DFT results

Within r2SCAN+rVV10, V_Nb[0] (next to 6 Br) in NbPBr in P-6m2, No. 187 (24-atom supercell at -0.75% (0001) epitaxial strain) is found to have a DOS within ~0.4 eV of EF of 0.544 states/eV per atom.
Within r2SCAN, V_N[0] in WC-type tantalum mononitride (cell size N_atoms = 36) is found to have a DOS within ~0.4 eV of EF of 0.212 states/eV per atom.
Within r2SCAN, Au in Fm-3m is found to have a DOS within ~0.4 eV of EF of 0.271 states/eV per atom.
TaNbWC3 in I4mm was studied in PBEsol, where its DOS within ~0.4 eV of EF equals 0.364 states/eV per atom.
C_B (site 3 of 3) in V2B3 in Cmcm, No. 63 (doped with 16.7% carbon) was studied in PBE, where its DOS within ~0.4 eV of EF equals 0.474 states/eV per atom.
V_Ta[0] in ordered Ta0.5Nb0.5S0.5Se1.5 in P3m1, No. 156 (cell size N_atoms = 24) was studied in r2SCAN+rVV10, where its DOS within ~0.4 eV of EF equals 0.549 states/eV per atom.
In_Sn (next to 1 Au and 5 Cu) in AuCu3Sn4 in Cmce, No. 64 (doped with 12.5% indium) was studied in PW91, where its DOS within ~0.4 eV of EF equals 0.295 states/eV per atom.
A neutral Hf vacancy in Hf2TaC3 in P-3m1 (24-atom cell) was studied in LAK, where its DOS within ~0.4 eV of EF equals 0.236 states/eV per atom.
Zr_Hf in HfTi2N3 in P-3m1, No. 164 (site fraction 1/4) was studied in PBEsol, where its DOS within ~0.4 eV of EF equals 0.361 states/eV per atom.
Within PBE, Ta_Hf (site 3 of 3) in Hf5Zr2N7 in Immm, No. 71 (doped with 20% tantalum) is found to have a DOS within ~0.4 eV of EF of 0.326 states/eV per atom.
V_Ti[0] (site 1 of 3) in Ti3NbC2 in Imm2, No. 44 (cell size N_atoms = 24) was studied in PBEsol, where its DOS within ~0.4 eV of EF equals 0.595 states/eV per atom.
Within LDA, Zn_Al in TiWAlC in P-3m1, No. 164 (doped with 12.5% zinc) is found to have a DOS within ~0.4 eV of EF of 0.375 states/eV per atom.
A neutral Mo-on-Si antisite (site 2 of 3) in MoSi3C4 in P3m1 (32-atom cell) was studied in PBEsol, where its DOS within ~0.4 eV of EF equals 0.351 states/eV per atom.
A neutral Al vacancy in B2 CoAl in Pm-3m (32-atom cell) was studied in PBE, where its DOS within ~0.4 eV of EF equals 0.406 states/eV per atom.
Pb substituting for Mg (site 2 of 3) in MgSi in P-1 (1 in 18) was studied in PBEsol, where its DOS within ~0.4 eV of EF equals 0.302 states/eV per atom.
Se_P (site 1 of 2) in dimanganese phosphide in P-62m, No. 189 (doped with 16.7% selenium) was studied in PBEsol, where its DOS within ~0.4 eV of EF equals 0.886 states/eV per atom, its spin polarization near the Fermi level equals 19.09 %, its cell spin magnetic moment equals 22.07 Bohr magnetons and its maximum spin magnetic moment on a single atom equals 2.754 Bohr magnetons.